- tetragonal LiCuAl2S4 (lithium copper aluminum sulfide) (P-4m2): DFT-HSE06 calculated lowest direct bandgap 3.09 eV, crystal density 2.75 g/cm3, energy above the convex hull of competing phases 20 meV per atom
- monoclinic CoGaO3 (cobalt gallium oxide) (C2/m): DFT-HSE06 calculated lowest direct bandgap 3.61 eV
- monoclinic Mg2As2O7 (P2_1/c): DFT-r2SCAN calculated lowest direct bandgap 4.31 eV
- triclinic InO4N (P-1): DFT-HSE06 calculated lowest direct bandgap 4.10 eV, calculated E_gap with SO coupling 3.83 eV